DFT results

r²SCAN run on Y4CBiSb (Cmcm) finished: average distance between Bi and its 9 nearest neighbours = 3.345 angstrom
r²SCAN run on Y8C2BiSb3 (Amm2) finished: average distance between Bi and its 9 nearest neighbours = 3.342 angstrom